## TiNbO4 (110) (I41md), film thickness 7.1 Å
LDA results
D(E) averaged from about 0.2 eV below to about 0.2 eV above E_F: 0.309 states/eV per atom

## YPo (Fm-3m), (001) surface, 12.5 Å film
HSE06 results
D(E) averaged from about 0.2 eV below to about 0.2 eV above E_F: 0.571 states/eV per atom

## SrScP (P4/nmm), (100) surface, 22.9 Å film
r²SCAN+SOC results
D(E) averaged from about 0.2 eV below to about 0.2 eV above E_F: 0.753 states/eV per atom

## PtPd5GeSi2 (Amm2)
vdW-DF-cx results
D(E) averaged from about 0.2 eV below to about 0.2 eV above E_F: 0.209 states/eV per atom

## AgAl7 (R-3m)
PBEsol results
D(E) averaged from about 0.2 eV below to about 0.2 eV above E_F: 0.389 states/eV per atom
G_VRH: 33.27 GPa
modulus of elasticity (Hill average): 88.70 GPa
elastic stiffness c11: 126.3 GPa
elastic stiffness c12: 65.43 GPa
elastic stiffness c13: 70.21 GPa

## YNi2Al2 (I4/mmm)
PBEsol results
D(E) averaged from about 0.2 eV below to about 0.2 eV above E_F: 0.829 states/eV per atom
G_VRH: 30.54 GPa
modulus of elasticity (Hill average): 84.15 GPa
elastic stiffness c11: 139.4 GPa
elastic stiffness c12: 92.72 GPa
elastic stiffness c13: 104.9 GPa

## CrGa2Sb2 (010) (Ibam), film thickness 5.8 Å
PBEsol results
D(E) averaged from about 0.2 eV below to about 0.2 eV above E_F: 0.199 states/eV per atom
max. atomic spin moment m_s: 1.970 μB

## SrPtGe (001) (P213), film thickness 9.9 Å
r²SCAN+D3(BJ)+SOC results
D(E) averaged from about 0.2 eV below to about 0.2 eV above E_F: 0.472 states/eV per atom

## MoSi2-type Au2Al (100), film thickness 11.7 Å
HISS results
D(E) averaged from about 0.2 eV below to about 0.2 eV above E_F: 0.195 states/eV per atom

## La3AgAl3Ge2 (P-62m)
HSE06 results
D(E) averaged from about 0.2 eV below to about 0.2 eV above E_F: 0.378 states/eV per atom

## Y3MnAl3Si2 (P-62m)
LDA results
remark: not the ground state
D(E) averaged from about 0.2 eV below to about 0.2 eV above E_F: 0.611 states/eV per atom
spin polarization P close to the Fermi level: -62.18 %
max. atomic spin moment m_s: 2.006 μB

## Hf5C4N, (100) film, t_film ≈ 11 Å, surface ∥ parent {310}_cubic, outermost C → Si
PBEsol results
D(E) averaged from about 0.2 eV below to about 0.2 eV above E_F: 0.213 states/eV per atom

## W5Mo3 (110) (P4/mmm), film thickness 6.7 Å
PBEsol results
remark: doubtful
D(E) averaged from about 0.2 eV below to about 0.2 eV above E_F: 0.989 states/eV per atom

## Ta3Mo5 (100) (I4/mmm), film thickness 11.2 Å
r2SCAN results
remark: doubtful
D(E) averaged from about 0.2 eV below to about 0.2 eV above E_F: 0.693 states/eV per atom

## MgTi (101) (P4/nmm), film thickness 13.7 Å
PBEsol results
D(E) averaged from about 0.2 eV below to about 0.2 eV above E_F: 0.815 states/eV per atom

## BaPdAs, (11-20) film, approx. thickness 9 Å, Co instead of the outermost Pd
vdW-DF2 results
D(E) averaged from about 0.2 eV below to about 0.2 eV above E_F: 0.869 states/eV per atom
spin polarization P close to the Fermi level: -19.38 %
max. atomic spin moment m_s: 1.462 μB

## CrB-type niobium monoboride (Cmcm)
LDA results
D(E) averaged from about 0.2 eV below to about 0.2 eV above E_F: 0.253 states/eV per atom
avg. Fermi velocity v_F: 5.520 10⁵ m/s

## Au13Cu2 (P-1), (100) surface, 9.9 Å film
HSE06 results
D(E) averaged from about 0.2 eV below to about 0.2 eV above E_F: 0.249 states/eV per atom

## AuCu4 (Immm)
r²SCAN+D4 results
D(E) averaged from about 0.2 eV below to about 0.2 eV above E_F: 0.280 states/eV per atom

## VCr7 (I4/mmm), (100) surface, 10.0 Å film
PBEsol results
D(E) averaged from about 0.2 eV below to about 0.2 eV above E_F: 0.874 states/eV per atom

## orthorhombic rhodium germanide (001), film thickness 6.5 Å
r2SCAN results
D(E) averaged from about 0.2 eV below to about 0.2 eV above E_F: 0.297 states/eV per atom

## NbWMo2C2 (001) (P21), film thickness 18.2 Å
r²SCAN+D3(BJ) results
D(E) averaged from about 0.2 eV below to about 0.2 eV above E_F: 0.578 states/eV per atom

## W2MoVO8 (100) (Cmm2), film thickness 10.2 Å
PBEsol results
D(E) averaged from about 0.2 eV below to about 0.2 eV above E_F: 0.333 states/eV per atom
spin polarization P close to the Fermi level: 32.34 %
max. atomic spin moment m_s: 1.055 μB

## Y4SeS2 (10-11) (R-3m), film thickness 6.6 Å
PBEsol results
D(E) averaged from about 0.2 eV below to about 0.2 eV above E_F: 0.944 states/eV per atom